Calculated properties

## Hf3ZrCN3 (Pm-3m)
DFT (r2SCAN) results
DOS at EF with SOC: 0.27 per eV per atom
atomization energy per atom with SOC: 7.45 eV atom⁻¹

## Hf3Ru2 (P4/mmm)
DFT (r2SCAN) results
DOS at EF with SOC: 0.48 per eV per atom
atomization energy per atom with SOC: 6.73 eV atom⁻¹

## GaSi2Te6 (C2/c)
r2SCAN+rVV10 results
DOS at EF with SOC: 0.47 per eV per atom

## CaAu5Si2 (Immm)
DFT (r2SCAN) results
DOS at EF with SOC: 0.29 per eV per atom

## PtPaO5 (C2/c)
DFT (r2SCAN) results
DOS at EF with SOC: 0.46 per eV per atom

## NaRhUS3 (Cmcm)
DFT (r2SCAN) results
DOS at EF with SOC: 0.40 per eV per atom

## VOI2 (Immm)
r2SCAN+U+rVV10 results
DOS at EF with SOC: 0.08 per eV per atom

## Y4Pt2Zn5 (P2/m)
DFT (r2SCAN) results
DOS at EF with SOC: 0.61 per eV per atom
atomization energy per atom with SOC: 3.72 eV atom⁻¹

## TlMn2O4 (C2/c)
r2SCAN+U results
DOS at EF with SOC: 0.14 per eV per atom

## MgPd4Pt3 (C2/m)
DFT (r2SCAN) results
DOS at EF with SOC: 1.11 per eV per atom

## Zr3Tc2Au (P4/mmm)
DFT (r2SCAN) results
DOS at EF with SOC: 0.64 per eV per atom

## Ta2ZnC (P63/mmc)
DFT (r2SCAN) results
DOS at EF with SOC: 0.17 per eV per atom
atomization energy per atom with SOC: 6.48 eV atom⁻¹

## ZrTeSe2 (P21/m)
r2SCAN+rVV10 results
DOS at EF with SOC: 0.04 per eV per atom

## Ba2BiSbTe5 (Cmc21)
r2SCAN+rVV10 results
DOS at EF with SOC: 0.17 per eV per atom

## orthorhombic Ni3Sn2
DFT (r2SCAN) results
DOS at EF with SOC: 0.58 per eV per atom

## SrZnIO6 (P312)
DFT (r2SCAN) results
DOS at EF with SOC: 0.59 per eV per atom